At the HSE06 on r2SCAN geometries level, an In atom (bonded to 6 O at 2.09 to 2.35 Å) in amorphous In-Zn-O with In:Zn = 1:1 (sample 1, generated by quenching, no defect introduced) (remark: such values missed their lab check, which had only other elements; a learned potential made the glass) shows a ¹¹⁵In nuclear quadrupole coupling constant (C_Q) of -146 MHz.
According to LAK on r2SCAN geometries, an In atom (with a share of the trapped electrons; neighbours O at 2.01, 2.15 and 2.17 Å; nearest metal In at 2.73 Å; 5.79 Å from the defect) at interstitial H (charge -1; as a hydroxyl; nearest metals In at 2.6 Å, In at 2.7 Å, In at 2.8 Å, In at 2.9 Å and In at 3.0 Å) in In2O3 in the amorphous state (remark: such values missed their lab check, which had only other elements; a learned potential made the glass; metals trap two of the electrons, and in HSE06 such forms are almost never as stable as charge +1; includes a lasting rearrangement of the glass; the sign means little, as η is near 1) has a ¹¹⁵In nuclear quadrupole coupling constant (C_Q) of 347 MHz and a ηQ of 0.97.
According to r2SCAN with semicore states, an In atom (bonded to 5 O at 2.06 to 2.25 Å) in amorphous InGaZnO4 of low density (5.53 g/cm³) (defect-free, quenched sample 7) (remark: such values missed their lab check, which had only other elements; a learned potential made the glass) has a ¹¹⁵In nuclear quadrupole coupling constant (C_Q) of 154 MHz.
According to LAK on r2SCAN geometries, an In atom (bonded to 6 O at 2.11 to 2.39 Å) in amorphous mixed oxide of indium, gallium and zinc in the atomic proportions 3:1:1 (sample 4, generated by quenching, no defect introduced) (remark: such values missed their lab check, which had only other elements; a learned potential made the glass) has a ¹¹⁵In nuclear quadrupole coupling constant (C_Q) of 248 MHz.